First-principles data

Formula  Case  Theory  Bi off-site displacement Δr [Å]
zinc-blende InAs  bismuth at the arsenic position, zero net charge  r²SCAN  0.00